Calculated properties

r2SCAN+U gives SrVSi₂O₆ (space group C2/c) (at 300 K) a κL along a in a single 100 nm grain of 4.8 W/(m K), a lattice thermal conductivity κL of an individual 100 nm crystallite along the b axis of 3.6 W/(m K) and an intragrain lattice thermal conductivity along c for a grain size of 100 nm of 6.3 W/(m K).
r2SCAN+rVV10 predicts that BaSm₂S₄ (space group Pnma) (at 600 K) has a κL along a in a single 100 nm grain of 0.76 W/(m K), a lattice thermal conductivity κL of an individual 100 nm crystallite along the b axis of 1.8 W/(m K) and an intragrain lattice thermal conductivity along c for a grain size of 100 nm of 0.97 W/(m K).
r²SCAN gives RbTlMgF₄ (space group I4mm) (at 300 K) a κL along a in a single 100 nm grain of 1.8 W/(m K), a lattice thermal conductivity κL of an individual 100 nm crystallite along the b axis of 1.8 W/(m K) and an intragrain lattice thermal conductivity along c for a grain size of 100 nm of 0.52 W/(m K).
r²SCAN gives PdNb₂O₆ (space group C2/c) (at 300 K) a κL along a in a single 100 nm grain of 2.8 W/(m K), a lattice thermal conductivity κL of an individual 100 nm crystallite along the b axis of 3.1 W/(m K) and an intragrain lattice thermal conductivity along c for a grain size of 100 nm of 6.4 W/(m K).
r²SCAN gives double perovskite Sr₂GdSbO₆ (at 600 K) a κL along a in a single 100 nm grain of 1.6 W/(m K), a lattice thermal conductivity κL of an individual 100 nm crystallite along the b axis of 1.5 W/(m K) and an intragrain lattice thermal conductivity along c for a grain size of 100 nm of 1.5 W/(m K).
r2SCAN+rVV10 gives Cd₃TeS₂ (space group Fdd2) (at 300 K) a κL along a in a single 100 nm grain of 1.6 W/(m K), a lattice thermal conductivity κL of an individual 100 nm crystallite along the b axis of 1.2 W/(m K) and an intragrain lattice thermal conductivity along c for a grain size of 100 nm of 1.5 W/(m K).
r2SCAN+U gives MnSbO₄ (space group Cmmm) (at 300 K) a κL along a in a single 100 nm grain of 17 W/(m K), a lattice thermal conductivity κL of an individual 100 nm crystallite along the b axis of 6.5 W/(m K) and an intragrain lattice thermal conductivity along c for a grain size of 100 nm of 41 W/(m K).
r2SCAN+U gives Ba4CaMn2MoO12 (space group R3m) (at 300 K) a κL along a in a single 100 nm grain of 1.2 W/(m K), a lattice thermal conductivity κL of an individual 100 nm crystallite along the b axis of 1.2 W/(m K) and an intragrain lattice thermal conductivity along c for a grain size of 100 nm of 1.2 W/(m K).
r²SCAN gives Li₃NbO₄ (space group P2/c) (at 300 K) a κL along a in a single 100 nm grain of 2.7 W/(m K), a lattice thermal conductivity κL of an individual 100 nm crystallite along the b axis of 2.4 W/(m K) and an intragrain lattice thermal conductivity along c for a grain size of 100 nm of 3.4 W/(m K).
r²SCAN gives Cu₃MnSe₂S₂ (space group C2) (at 300 K) (remark: metallic, and in good metals electrons carry most of the heat; the lattice part leaves out scattering by electrons, so may be too high) a κL along a in a single 100 nm grain of 2.4 W/(m K), a lattice thermal conductivity κL of an individual 100 nm crystallite along the b axis of 2.1 W/(m K) and an intragrain lattice thermal conductivity along c for a grain size of 100 nm of 2.2 W/(m K).
r2SCAN+rVV10 predicts that BaSnS3 (space group Pnma) (at 300 K) has a κL along a in a single 100 nm grain of 1.5 W/(m K), a lattice thermal conductivity κL of an individual 100 nm crystallite along the b axis of 2.8 W/(m K) and an intragrain lattice thermal conductivity along c for a grain size of 100 nm of 1.4 W/(m K).
r²SCAN gives Gd3SbO3 (space group C2/m) (at 300 K) a κL along a in a single 100 nm grain of 1.5 W/(m K), a lattice thermal conductivity κL of an individual 100 nm crystallite along the b axis of 2.8 W/(m K) and an intragrain lattice thermal conductivity along c for a grain size of 100 nm of 1.5 W/(m K).